DFT results

* individual H atom on an uncovered InAs(110) substrate: r²SCAN+rVV10 (remark: this method missed its lab check on barriers; the search for paths was incomplete) lowest hopping diffusion barrier 0.951 eV